Crystal  System  Method  Remark  Result
M-phase (P21/c) ZrO2 (111) film with 6 layers of metal ions and vacuum on both sides  Zr-site La doping in the outermost metal layer, 2 La and 1 vacant O site per 49 Å² of film, uncapped  r2SCAN on r2SCAN+rVV10 geometries  not checked against measurements  La dissolution energy from hexagonal-phase La2O3, with monoclinic ZrO2 as by-product -0.723 eV per La; ΔE_vac(doped) − ΔE_vac(undoped) with ΔE_vac taken as dopant-side face minus far face -0.53 eV
free-standing (101)-oriented anatase TiO2 film (I41/amd, 6 cation layers thick)  2×1 surface cell, unpassivated surfaces, 2 La_Ti and 1 V_O per 39 Å² supercell, dopants in the first (outermost) cation layer  r2SCAN on r2SCAN+rVV10 geometries  not checked against measurements  solution energy (taking up hexagonal La2O3 and giving off rutile TiO2) 0.322 eV per La; ΔE_vac(doped) − ΔE_vac(undoped) with ΔE_vac taken as dopant-side face minus far face -1.05 eV
M-phase (P21/c) Hf0.5Zr0.5O2 (001) film with 6 layers of metal ions and vacuum on both sides  Hf and Zr in alternate planes, 2×1 cell, bare, doped with 1 La for Hf and 1 interstitial H per 53 Å² cell, dopants in the outermost cation layer at the face with the lower vacuum level before doping  r2SCAN+rVV10  not checked against measurements  solution energy relative to hexagonal La2O3, H2O and monoclinic HfO2 -2.400 eV per La; vacuum-level shift on doping at the face where the level was initially higher minus that at the face where it was initially lower 0.55 eV